Computed values

compound, case, method, remark, result
"H/Ge(001)-(2×1), H-covered everywhere but the reaction site", "reaction SiH3* + H* → SiH2* + H2(g) (elimination from an adsorbed fragment; the group's H leaves with the other site's H) at neighbouring atoms of two dimers in one row (Ge-SiH3 and Ge-H), 2.56 nm² surface cell", transition-state theory on HSE06-D3(BJ)//r²SCAN+rVV10, "not checked against measurements; may be too high, as the path was followed without spin", log10 of the rate constant of crossing the barrier in s⁻¹ (300 °C) -8.0; log10 of the rate constant of crossing the barrier in s⁻¹ (400 °C) -4.8; log10 of the rate constant of crossing the barrier in s⁻¹ (500 °C) -2.4
"BCl3 adsorbed on bare Si(100), with buckled dimers (p(2×2))", "coverage 0.85 per nm², intact", r²SCAN+rVV10, "at best metastable, as a reacted form is lower in r2SCAN+rVV10", deformation energy of the surface 0.15 eV; deformation energy of the adsorbate 1.29 eV; interaction energy of the deformed adsorbate and surface -2.55 eV; nonlocal dispersion term of the adsorption energy -0.29 eV; zero-point energy change on adsorption -0.01 eV; highest harmonic wavenumber of the adsorbate 726 cm-1